First-principles data

1. orthorhombic VN<sub>2</sub>Cl<sub>2</sub> in Immm, orthorhombic: r²SCAN+rVV10 theoretical density 2.66 g/cm^3, energy relative to competing phases 7 meV atom⁻¹, cohesive energy of the solid 4.53 eV per atom